Calculated properties

formula; space group; case; theory; computed smallest direct gap [eV]
K2GeF6; P-3m1; +1.2% biaxial strain in the (0001) plane; HSE06@PBE; 8.397